Calculated properties

With DFT-r2SCAN, we obtain for Mo6OsSi (Pm-3) a bulk modulus B of 283 GPa.
With r2SCAN+U, we obtain for CrMn6O7 (C2/m, monoclinic) a crystallographic density Dx of 5.35 g/cm3 and a decomposition energy (negative if stable) of 73 meV/atom.
With r2SCAN+rVV10, we obtain for W17Sb8 (P-3m1, trigonal) (spin polarisation off) an atomic volume of 20.3 Å³ per atom.
Calculations on Ir5CaSi3 (P4/mmm, tetragonal) with DFT-r2SCAN yield an atomic volume of 15.3 Å³ per atom.
With r2SCAN+U+rVV10, we obtain for FeSnSe2O6 (P63/mmc, hexagonal) a magnetization M of 0.00 μB per atom.
Experimentally, Cr5Si3 (I4/mcm) has a density of 5.82 g/cm³ (T1, tetragonal, calculated from X-ray lattice constants). Calculations on Cr5Si3 (I4/mcm, tetragonal) with DFT-r2SCAN yield a crystallographic density Dx of 5.86 g/cm3, a decomposition energy (negative if stable) of 26 meV/atom, a crystal binding energy relative to isolated atoms of 4.12 eV atom⁻¹ and a density of states at the Fermi energy of 0.53 per eV per atom.
With DFT (HSE06), we obtain for Fe3O4 (Imma, orthorhombic) an Eg (HSE06 starting point for G₀W₀) of 0.85 eV.
With DFT-r2SCAN, we obtain for Fe3Ta(110) (Cmcm, orthorhombic) a workfunction of 4.14 eV.
Calculations on Mo2O3(OH) (P1) with r2SCAN+U yield a bulk modulus B of 160 GPa.
Calculations on TmWO7P (P212121, orthorhombic) with r2SCAN+rVV10 yield a crystallographic density Dx of 6.74 g/cm3 and a decomposition energy (negative if stable) of 142 meV/atom.
With DFT-r2SCAN, we obtain for In6B (Cm, monoclinic) a density of states at the Fermi energy of 0.18 per eV per atom.
Calculations on IrAu3OF4 (P-1, triclinic) with DFT-r2SCAN yield a largest local moment of 0.55 μB, a magnetic polarization J of 0.02 T, an abs(P(EF)) of 40 % and an energy change from FM to the most stable non-FM ordering of -5 meV per magnetic atom.
With r2SCAN+U, we obtain for W2Cr2InO3F9(10-11) (R32, rhombohedral) (remark: may be polar) a γ_surf of 1.03 J m-2.
Calculations on Ca4P2Te (I-42d) with r2SCAN+rVV10 yield a bulk modulus B of 48 GPa.
With r2SCAN+U, we obtain for FeCu3O3 (Amm2, orthorhombic) a calculated lowest direct bandgap of 0.86 eV.
Calculations on Sn2SiO6 (P4222) with r2SCAN+rVV10 yield a calculated lowest direct bandgap of 1.89 eV.
With DFT-r2SCAN, we obtain for GaGdO2 (R-3m, rhombohedral) (remark: the magnetic order is undecided) a largest local moment of 6.85 μB, a magnetic polarization J of 0.00 T, an abs(P(EF)) of 0.00 % and an energy change from FM to the most stable non-FM ordering of -3 meV per magnetic atom.
With DFT-r2SCAN, we obtain for IrGdO3 (Cmcm, orthorhombic) a magnetization M of 0.00 μB per atom.
Calculations on IrHfBa2O6 (Fm-3m, cubic) with DFT-r2SCAN yield an atomic volume of 13.7 Å³ per atom.
Calculations on IrFe3O6 (Ia-3, cubic) with DFT-r2SCAN yield a formation energy per atom of -1.39 eV atom⁻¹.
With r2SCAN+rVV10, we obtain for MgAl2S4 (P4122) (no spin) a formation energy per atom of -1.39 eV atom⁻¹.
As measured, ThC (Fm-3m) has a formation enthalpy of -29.6 kcal/mol (298.15 K, combustion calorimetry). Calculations on ThC (R-3m, rhombohedral) with DFT-r2SCAN yield a formation energy per atom of -0.37 eV atom⁻¹.
Calculations on Co2O(PO4) (I41/amd) with r2SCAN+U yield a magnetization M of 0.00 μB per atom.
Calculations on RuMn2P3 (Pnma, orthorhombic) with DFT-r2SCAN yield a shear modulus of elasticity of 108 GPa and an E of 249 GPa.